Compound & Symmetry & Case & Functional & Remark & Result \\
\hline
P substituting for Al at the coincidence interface of Al-terminated θ-CuAl2(001) with two sheets of graphene & - & one solute atom per 1.08 nm², matched at 3:20 surface cells, rotated by 15°, graphene strained by 3.5% and -0.4% & r2SCAN+rVV10 & not checked against measurements; an idealized interface, with no sites tried inside the graphene & segregation energy from a substitutional site in bulk CuAl2 (negative if bound) (most stable site) -0.70 eV \\
otherwise H-covered Si(001)-(2×1) with SB steps (rebonded) & - & reaction Br* + H* → HBr(g) (recombinative desorption) at the two atoms of the upper terrace's last dimer (Ge-Br and Ge-H), surface supercell of 4.73 nm² & r2SCAN+rVV10 & this method missed its lab check on barriers; a lower path may exist; the saddle may be that of another motion & activation barrier 2.07 eV; reverse barrier (from the adsorbed products) 0.01 eV; overall barrier (largest rise from any state to a later one, desorption included) 2.35 eV \\
amorphous indium gallium zinc oxide with an atomic ratio of In:Ga:Zn = 2:1:2 & - & O atom (bonded to 3 In and 1 Zn; 3.19 Å from the defect) at an O vacancy (charge 0; the missing O was bonded to 2 In and 2 Zn; nearest metals In at 2.0 Å, In at 2.2 Å, Zn at 2.6 Å, Zn at 3.1 Å and In at 3.7 Å) & DFT (r2SCAN) & such values missed their lab check; a learned potential made the glass; it may ionize in a larger cell & quadrupole coupling C_Q of ¹⁷O -3.72 MHz; field-gradient asymmetry η 0.82 \\
dried amorphous SiO2, with strained, exposed Si and 1.4 free OH per nm² & - & surface O atom (bonded to Si, and to C of the adsorbate; 1.2 Å below the adsorbate-free surface's top heavy atom) beside reacted benzaldehyde (inserted into a surface Si-O bond), coverage 0.69 per nm² & r2SCAN+rVV10 & one small patch, and a learned potential made the glass; the surface is metastable, as it has a lower form; other products may be lower & bond length O-Si 1.61 Å; bond length O-C (to the adsorbate) 1.44 Å \\
P42/nmc-phase Hf$_{0.5}$Zr$_{0.5}$O$_{2}$ whose cation sites are 18.8% Sc and whose O sites are 4.69% vacant, the vacancies compensating the dopant & - & stress-free, Hf$_{13}$Zr$_{13}$Sc$_{6}$O$_{61}$ SQS supercell, one configuration & DFT (r2SCAN) & not checked against measurements; the tetragonal cell is distorted, and is tetragonal only on average; nearer to cubic than to tetragonal & shortest edge of the pseudocubic cell 5.091 Å; middle edge of the pseudocubic cell 5.092 Å; longest edge of the pseudocubic cell 5.099 Å \\
O_i in a-In-Ga-O (In:Ga = 2:1) & - & site with a peroxide configuration at q = 0, one O bonded to two In (2.15, 2.15 Å), the other to Ga (1.93 Å) and In (2.30 Å), E$_{F}$ at the CBM, referenced to ½O$_{2}$ & HISS & a learned potential made the glass; not checked against measurements, and a related check on crystals missed; a single hole may be bound too weakly; one site in one model & formation energy (charge -1) 0.83 eV \\
diamond cubic Si & - & H$_{i}$ center, chemical potentials referenced to the elemental phases & rev-vdW-DF2 with HSE06 band edges & not checked against measurements & formation energy with Fermi level in mid gap 1.42 eV; most stable charge with Fermi level in mid gap 1 e \\
H-covered Ge(001)-2×1, with its top layer of Si & - & band of the twist of SiH2 bonded to two Ge (2 modes per cell) at the reacting site before the step H* + H* → H2(g) (with both atoms from the first of two neighbouring top atoms that aren't dimerised (SiH-H and SiH-H); each site atom also has an outer H), simulation cell of 2.6 nm² & DFT-PBEsol & not checked against measurements; rough, from few k-points & infrared intensity (per cell, summed over both in-plane directions) 58 km/mol \\
Ga$_{5}$NiLu$_{3}$ & P-62m & r2SCAN-optimized geometry & LAK & - & product ρλ of resistivity and mean free path (constant mean free path, along a) 29.0 ×10⁻¹⁶ Ω m²; product ρλ of resistivity and mean free path (constant mean free path, along c) 26.6 ×10⁻¹⁶ Ω m²; product ρλ of resistivity and mean free path (constant mean free path, from the conductivity's mean over directions) 28.2 ×10⁻¹⁶ Ω m² \\
dissociative electron attachment to gas-phase Si(SiH$_{3}$)Cl$_{3}$ forming SiH$_{3}$⁻ and SiCl$_{3}$ & - & - & B2GP-PLYP-D3(BJ)//ωB97X-D3(BJ) & not checked against measurements & thermochemical threshold energy at 0 K 2.04 eV \\
the gas-phase ion-pair formation e⁻ + BBr3(NCMe) → BBr3⁻ + MeCN⁺ + e⁻ & - & NCMe: acetonitrile & B2GP-PLYP-D3(BJ)//ωB97X-D3(BJ) & not checked against measurements & thermochemical threshold energy at 0 K 11.69 eV \\
periclase (MgO) & - & Nb$_{Mg}$ center, q = +3, n$_{def}$ = 1 × 10²⁰ cm⁻³, no scattering by free carriers & PBEsol (partly with r2SCAN force constants) + T-matrix and Boltzmann transport & the same calculation in r2SCAN missed its lab check on dopants that give free carriers; the defect's scattering is probably a little low & reduction of the lattice thermal conductivity at 300 K 33 %; added thermal resistivity at 300 K 9.0 m K/kW \\
Al$_{3}$Ni$_{2}$ & P-3m1 & W$_{i}$ center & DFT (r2SCAN) & not checked against measurements & formation energy relative to that of W's most stable site (extreme Ni-rich limit, where a native defect costs no energy) 0.00 eV; formation energy relative to that of W's most stable site (extreme Al-rich limit, where a native defect costs no energy) 0.00 eV; formation energy relative to that of W's most stable site (chemical potentials midway between their two extremes) 0.00 eV \\
YAl3N4 & Cm & Cr on Al's site, an ordered alloy, on the 2a site with 4 N neighbours at a mean 1.95 Å & DD-RSH-CAM & less sure for a partly filled d or f shell; a charge may not be stable; this method missed its lab check & transition level above valence band (+3/+1) 0.25 eV; transition level below conduction band (+3/+1) 4.02 eV \\
bare W(110) surface & - & reaction MoO2Cl2 → MoOCl2* + O* at a full inhibitor layer of acetic acid (bound by AcOH → C2H3O2* + ½ H2; 7.4 per nm²), 1.48 nm² supercell, gas pressure 10 Pa & transition-state theory on optB88-vdW//r2SCAN+rVV10 & not checked against measurements; from a constrained structure, not a true saddle; the adsorbed precursor is ionized, so this holds only at about one per cell; the inhibitors move aside, over an unknown barrier; the top may be a constrained point on the way into the layer; with estimated vibrations & log10 of the rate constant of the reaction from the adsorbed state in s⁻¹ (400 °C) -6.8 \\
bcc Mo Σ9(114)[1-10] STGB (interstitial H at the boundary) & - & one H atom per 0.21 nm² of GB area, tension normal to the GB at 0 K, lateral lattice parameters fixed, 36-site bicrystal, minimum width 4.5 Å, GB spacing 14 Å & DFT (r2SCAN) & not checked against measurements; too small to tell from the scatter between runs & change in the ideal tensile strength from the clean boundary's 1.7 % \\
SiH$_{3}$SiH$_{2}$* → SiH$_{3}$* + SiH$_{2}$* on the Sc/Si-terminated ScSi(010) surface (lattice parameters c < a < b) & - & - & rev-vdW-DF2 & this method missed its lab check & activation barrier from the adsorbed reactant 0.67 eV \\
N on O's site in a stack of amorphous Ta2O5 between TiN(001) electrodes with 5.2 more O per nm² & - & 2.0 Å from the electrode's outer plane at interface 1, at a site bonded to 1 Ta + 1 Ti, 8.6×10¹³ per cm² & DFT (r2SCAN) & one site in one model; only its sign was checked against measurements & shift of the electron barrier (positive if the effective work function rises) 0.09 eV \\
reaction of HF$_{2}$⁻ with the cyclic Si(OH)$_{2}$O(SiH$_{2}$O) cluster in water (strained SiO$_{2}$ model, breaking the Si–O bond of Si(OH)$_{2}$-O) & - & microsolvated by 3 extra waters, 1 mol/L etchant, associative route & DLPNO-CCSD(T)/CBS//B3LYP-D4 plus ωB97M-V/SMD solvation & this method missed its lab check & Gibbs energy barrier at 25 °C (largest rise from the reactants or any minimum reached first) 26.3 kJ/mol; log10 of the Eyring rate per bond in s⁻¹ (25 °C, 1 mol/L of etchant) 8.2 \\
gas-phase dissociative ionization e⁻ + InMe(AsH3) → InMe⁺ + AsH3 + 2 e⁻ & - & - & B2GP-PLYP-D3(BJ)//ωB97X-D3(BJ) & not checked against measurements & thermochemical threshold energy at 0 K 7.50 eV \\
the gas-phase reaction MoCl5 + Si(NH2)(OSiH3)3 → Mo(NHSi(OSiH3)3)Cl4 + HCl & - & second reactant: a molecular model of an amino group on oxide; surface modeled: silicon oxynitride & transition-state theory with Eckart tunneling on PW6B95-D3(BJ)//ωB97X-D3(BJ) & not checked against measurements & log10 of the rate constant in cm³ molecule⁻¹ s⁻¹ (100 °C, high-pressure limit) -17.8; log10 of the rate constant in cm³ molecule⁻¹ s⁻¹ (200 °C, high-pressure limit) -17.6; log10 of the rate constant in cm³ molecule⁻¹ s⁻¹ (300 °C, high-pressure limit) -17.5; log10 of the rate constant in cm³ molecule⁻¹ s⁻¹ (400 °C, high-pressure limit) -17.4 \\
Ta(CO)/TaSi$_{2}$(10-12) (Si-terminated) & - & - & rev-vdW-DF2 & the surface itself rearranges & C-O bond length within the adsorbate 1.42 Å \\
water attack on cluster-modeled GeO$_{2}$ (GeCl(OH)$_{2}$-OGeH$_{3}$) with Ge-O bond rupture in aqueous solution & - & associative pathway in pure water, 3 extra explicit H2O & ωB97M-V/C-PCM//B3LYP-D4 & this method missed its lab check; in ωB97M-V/SMD it lies below a neighboring minimum, so is no barrier from that side & Gibbs energy of the second transition state relative to the separated reactants (H transfer, 25 °C) 17.0 kJ/mol; Gibbs energy of the third transition state relative to the separated reactants (H transfer, 25 °C) 5.7 kJ/mol \\
vanadium occupying one Mo lattice site in 2H-MoS$_{2}$ (free-standing monolayer, ε$_{xx}$ = ε$_{yy}$ = +2%) & - & - & dielectric-dependent range-separated hybrid r2SCAN & a charge is only barely stable & most stable charge with Fermi level in mid gap -1 e; highest stable charge 1 e; lowest stable charge -1 e \\
bare Ru(0001) surface & - & reaction HfCl4 → HfCl3* + Cl* at a full inhibitor layer of bis(dimethylamino)dimethylsilane (bound by SiMe2(NMe2)2 → SiC6H17N2* + ½ H2; 1.9 per nm²), supercell area of 1.57 nm² & optB88-vdW//r2SCAN+rVV10 & not checked against measurements; the inhibitors move aside, over an unknown barrier & reaction energy (from the separated reactants to the adsorbed products) -1.12 eV \\
the reaction cyclo[C(CH2CH3)(O)CHCHCHCH]* → cyclo[C(CH2CH3)(O)CHCCHCH]* + H* on Ir(211) & - & - & RPBE//rev-vdW-DF2 & not checked against measurements & reaction energy (each species adsorbed separately) 0.49 eV \\
free-standing TiO$_{2}$(110) thin film (rutile, P42/mnm, 4 cation layers) & - & 2 adsorbed HCl per face in a 2×1 cell (38 Å²) & r2SCAN on r2SCAN+rVV10 geometries & not checked against measurements & surface energy (mean of both faces, relative to the crystal and free HCl at 0 K) -0.1 J/m²; energy change from the bare film (per HCl taken up, negative if favorable) -0.873 eV \\
WSi$_{2}$ & I4/mmm & P$_{i}$ center & DFT-PBEsol & not checked against measurements; a host atom left its site as it relaxed; may not be converged with the cell's size & formation energy relative to that of P's most stable site (extreme W-rich limit, where a native defect costs no energy) 7.56 eV; formation energy relative to that of P's most stable site (extreme Si-rich limit, where a native defect costs no energy) 4.93 eV; formation energy relative to that of P's most stable site (chemical potentials midway between their two extremes) 6.24 eV \\
Mo/N-terminated β-Mo$_{2}$N(001) with adsorbed Mo(NH$_{3}$)(CO)$_{5}$ & - & - & optB88-vdW//rev-vdW-DF2 & the same calculation in rev-vdW-DF2 missed its lab check & formation energy (against Mo(s), CH4(g), H2O(g), NH3(g) and H2(g)) 4.73 eV \\
bixbyite In$_{2}$O$_{3}$ & Ia-3 & F$_{i}$ center, charge 0, spin 1/2, about C1 symmetry, nucleus: F with 2 In at 2.12 to 2.17 Å and 1 O at 2.26 Å, part of the defect, 2.26 Å from the atom with the most spin & r2SCAN on HSE06 geometries & - & net spin on the atom (in its Voronoi cell) 0.085 electrons \\
MoO$_{2}$F$_{2}$ + N$_{2}$H$_{4}$ → MoO(NH$_{2}$NH)(OH)F$_{2}$ addition transition state in the gas phase & - & on the singlet potential energy surface & ωB97X-D3(BJ) & - & H-N distance (breaking bond) 1.34 Å; H-N Mayer bond order (breaking bond) 0.37; Mo-N distance (forming bond) 2.14 Å; Mo-N Mayer bond order (forming bond) 0.93; H-O distance (forming bond) 1.17 Å; H-O Mayer bond order (forming bond) 0.55 \\
an isolated pair of neutral Mn and Tl atoms & - & lowest electronic state found & scalar-relativistic r2SCAN & - & highest occupied orbital energy (0.3 Å apart) -2.63 eV; highest occupied orbital energy (0.35 Å apart) -3.91 eV; highest occupied orbital energy (0.4 Å apart) -4.62 eV; highest occupied orbital energy (0.45 Å apart) -4.84 eV; highest occupied orbital energy (0.5 Å apart) -5.09 eV; highest occupied orbital energy (0.6 Å apart) -5.22 eV \\